Calculated properties

isolated slab with 3 metal-atom layers built from bulk P42/nmc ZrO₂ in the (112) orientation, symmetry-restricted bare slab, Miller indices for a 3.6 × 3.6 × 5.2 Å cell / r2SCAN on r2SCAN+rVV10 geometries (remark: not checked against measurements) / energy of the parent bulk crystal relative to the bulk monoclinic (P21/c) phase: 79.8 meV per cation
cubic-derived (Fm-3m) HfO₂ (100) film with 2 layers of metal ions and vacuum on both sides, both faces clean, not allowed to lower its symmetry / one-shot HSE06 on r2SCAN+rVV10 orbitals and geometries (remark: not checked against measurements) / energy of the parent bulk crystal relative to the bulk monoclinic (P21/c) phase: 238.1 meV per cation
isolated slab with 6 metal-atom layers built from bulk P42/nmc Hf₀.₅Zr₀.₅O₂ in the (001) orientation, hkl relative to a 3.6 Å × 3.6 Å × 5.2 Å cell, alternating Hf and Zr cation planes, each surface covered with 2 H₂O per 26 Å² cell / LDA on r2SCAN+rVV10 geometries (remark: not checked against measurements) / energy of the parent bulk crystal relative to the bulk monoclinic (P21/c) phase: 84.5 meV per cation